We ran r²SCAN+rVV10 on PdTe3 (Im-3m) and found that its energy of formation is 0.0 eV per atom. When Hf3NbN4 (Cmmm) is calculated with r2SCAN, the energy of formation is -1.7 eV per atom. When MgWO4 (C2/m) is calculated with r²SCAN+U, the energy of formation is -2.5 eV per atom. Measurements on MgWO4 (monoclinic, P2/c) find a formation enthalpy of -1515.9 kJ/mol (298.15 K). We ran r2SCAN on fergusonite LaNbO4 and found that its energy of formation is -3.4 eV per atom. We ran r2SCAN on Zn4Be3Ge3O13 (P-43n) and found that its energy of formation is -2.0 eV per atom. We ran r²SCAN+U+rVV10 on CuTiF6 (P2/c) and found that its energy of formation is -2.9 eV per atom. When Ga2AlO4 (Imma) is calculated with r2SCAN, the energy of formation is -2.2 eV per atom. We ran r²SCAN+U on AlV3O6F2 (Cm) and found that its energy of formation is -2.8 eV per atom. We ran r2SCAN on Ra3Bi4O12 (P4/mmm) and found that its energy of formation is -1.7 eV per atom. When Ca2ScNbO6 (R3) is calculated with r2SCAN, the energy of formation is -3.4 eV per atom. When CsCuO (P21/c) is calculated with r²SCAN+U, the energy of formation is -1.1 eV per atom. We ran r2SCAN on TaZn5 (Cmmm) and found that its energy of formation is 0.0 eV per atom. When TiNb2AlB8 (P6/mmm) is calculated with r2SCAN, the energy of formation is -0.7 eV per atom. We ran r2SCAN on ZrRuRhAl (P63mc) and found that its energy of formation is -0.6 eV per atom. We ran r²SCAN+rVV10 on GaAsSe (R-3m) and found that its energy of formation is -0.4 eV per atom. We ran r²SCAN+rVV10 on NaLiPbSnBi6 (P3m1) and found that its energy of formation is -0.1 eV per atom.